formula & symmetry & functional & result \\
\hline
HfTaIr6 & P4/mmm & r2SCAN & atomic volume 15.1 Å³ per atom \\
Sr$_2$PtZn intermetallic & P2$_1$/m & r2SCAN & incompressibility 38 GPa \\
Zr2Co5ZnB2 & P4/mbm & r2SCAN & mean atoms-in-molecules (AIM) basin volume for Zr 12.1 Å³; mean atoms-in-molecules (AIM) basin volume for Co 12.2 Å³; mean atoms-in-molecules (AIM) basin volume for Zn 12.8 Å³; mean atoms-in-molecules (AIM) basin volume for B 8.4 Å³ \\
Na5CuO2S & P4/mmm & r2SCAN & ab-plane effective electron mass 0.77 m0; electron effective mass along the c axis 0.51 m0 \\